{"formula": "(001) Ba4Br4Ge surface", "sg": "C2/m", "case": "thickness t = 10.0 Å", "xc": "HSE06 hybrid DFT", "IP [eV]": 3.25}
{"formula": "(100) STe4Zn5 surface", "sg": "Imm2", "case": "thickness t = 4.2 Å", "xc": "DFT-LDA", "IP [eV]": 5.69}
{"formula": "(001) BiMnO3 surface", "sg": "Pnma", "case": "thickness t = 5.4 Å", "xc": "r2SCAN meta-GGA", "IP [eV]": 4.22}
{"formula": "(11-20) Mg2Pb3S3Se2 surface", "sg": "R3m", "case": "thickness t = 8.1 Å", "xc": "TASK", "remark": "doubtful: the cells may differ in a second way, such as a distortion that only some of them made, so their differences needn't come from the stated change", "IP [eV]": 5.25}
{"formula": "(100) CdHg4STe4 surface", "sg": "Imm2", "case": "thickness t = 4.5 Å", "xc": "r2SCAN meta-GGA", "IP [eV]": 5.39}
{"formula": "(11-20) AsB2InP2 surface", "sg": "P3m1", "case": "thickness t = 3.5 Å", "xc": "SCAN+rVV10", "IP [eV]": 5.71}
{"formula": "(100) As4In5P surface", "sg": "Imm2", "case": "thickness t = 8.5 Å", "xc": "DFT (PBEsol)", "IP [eV]": 4.97}
{"formula": "Cl7Nb3Te", "case": "neutral chlorine vacancy (site 2 of 3) in a sheet, 33 atoms/cell", "xc": "HSE06 hybrid DFT", "remark": "doubtful: differences from other cells or methods may come from unequal k-meshes, smearings or other settings", "IP [eV]": 4.92}